{"formula": "gas-phase dissociative electron attachment e⁻ + GeCl2(NMe3) → GeCl(NMe3) + Cl⁻", "xc": "CCSD(T)//ωB97X-D3(BJ)", "remark": "not checked against measurements", "thermochemical threshold energy at 0 K [eV]": 0.63}
{"formula": "gas-phase ion-pair formation e⁻ + Y(OH)(OEt)2 → Y(OH)(OEt)⁺ + OEt⁻ + e⁻", "xc": "ωB97M-V//ωB97X-D3(BJ)", "remark": "not checked against measurements", "thermochemical threshold energy at 0 K [eV]": 8.64}
{"formula": "the gas-phase dissociative ionization e⁻ + Co(CF3)(CO)4 → Co(CF3)(CO)3 + CO⁺ + 2 e⁻", "xc": "B2GP-PLYP-D3(BJ)//ωB97X-D3(BJ)", "remark": "not checked against measurements; a ground state's spin is unsure", "thermochemical threshold energy at 0 K [eV]": 15.86}
{"formula": "dissociative electron attachment to Mg(OH)(acetylacetonate) in the gas phase, giving Mg(OH) + the acetylacetonate anion", "case": "acac: acetylacetonato", "xc": "PBE0-D3(BJ)//ωB97X-D3(BJ)", "remark": "not checked against measurements", "thermochemical threshold energy at 0 K [eV]": 2.32}
{"formula": "the gas-phase ion-pair formation e⁻ + YCp2(SH) → YCp(SH)⁺ + Cp⁻ + e⁻", "xc": "ωB97M-V//ωB97X-D3(BJ)", "remark": "not checked against measurements", "thermochemical threshold energy at 0 K [eV]": 8.35}
{"formula": "the gas-phase ion-pair formation e⁻ + Fe(O2CH)2 → Fe(O2CH)⁺ + O2CH⁻ + e⁻", "xc": "CCSD(T)//ωB97X-D3(BJ)", "remark": "not checked against measurements", "thermochemical threshold energy at 0 K [eV]": 9.02}
{"formula": "the gas-phase ion-pair formation e⁻ + PH2(hmds) → PH2⁻ + hmds⁺ (rearranged) + e⁻", "case": "hmds: bis(trimethylsilyl)amido", "xc": "ωB97M-V//ωB97X-D3(BJ)", "remark": "not checked against measurements", "thermochemical threshold energy at 0 K [eV]": 7.77}
{"formula": "the gas-phase dissociative ionization e⁻ + PH2(NiPr2) → PH2 + NiPr2⁺ (rearranged) + 2 e⁻", "xc": "B2GP-PLYP-D3(BJ)//ωB97X-D3(BJ)", "remark": "not checked against measurements", "thermochemical threshold energy at 0 K [eV]": 7.28}
{"formula": "the gas-phase dissociative electron attachment e⁻ + MoCl4(thf)2 → MoCl3(thf)2⁻ + Cl", "case": "thf: tetrahydrofuran", "xc": "ωB97M-V//ωB97X-D3(BJ)", "remark": "not checked against measurements", "thermochemical threshold energy at 0 K [eV]": 1.32}
{"formula": "gas-phase dissociative electron attachment e⁻ + Cr(CO)4(PMe3) → Cr(CO)3(PMe3)⁻ + CO", "xc": "PBE0-D3(BJ)//ωB97X-D3(BJ)", "remark": "not checked against measurements; a ground state's spin is unsure", "thermochemical threshold energy at 0 K [eV]": 0.87}
{"formula": "gas-phase dissociative ionization e⁻ + ScCl2(OtBu) → ScCl(OtBu) + Cl⁺ + 2 e⁻", "xc": "B2GP-PLYP-D3(BJ)//ωB97X-D3(BJ)", "remark": "not checked against measurements", "thermochemical threshold energy at 0 K [eV]": 18.17}
{"formula": "gas-phase dissociative ionization e⁻ + IrCp(OH2) → IrCp⁺ + H2O + 2 e⁻", "xc": "CCSD(T)//ωB97X-D3(BJ)", "remark": "not checked against measurements; a ground state's spin is unsure", "thermochemical threshold energy at 0 K [eV]": 7.35}
{"formula": "gas-phase ion-pair formation e⁻ + SbH2(NHtBu) → SbH2⁻ + NHtBu⁺ (rearranged) + e⁻", "xc": "B2GP-PLYP-D3(BJ)//ωB97X-D3(BJ)", "remark": "not checked against measurements", "thermochemical threshold energy at 0 K [eV]": 6.02}
{"formula": "gas-phase dissociative electron attachment e⁻ + La(OEt)3 → La(OEt)2 + OEt⁻", "xc": "ωB97M-V//ωB97X-D3(BJ)", "remark": "not checked against measurements", "thermochemical threshold energy at 0 K [eV]": 3.08}
{"formula": "gas-phase dissociative ionization e⁻ + P(NMe2)2 → P(NMe2) + NMe2⁺ (rearranged) + 2 e⁻", "xc": "r2SCAN-D4//ωB97X-D3(BJ)", "remark": "not checked against measurements", "thermochemical threshold energy at 0 K [eV]": 8.62}
{"formula": "gas-phase dissociative electron attachment e⁻ + Ag(Me-amd) → Ag + Me-amd⁻", "case": "Me-amd: N,N'-dimethylacetamidinato", "xc": "CCSD(T)//ωB97X-D3(BJ)", "remark": "not checked against measurements", "thermochemical threshold energy at 0 K [eV]": 0.27}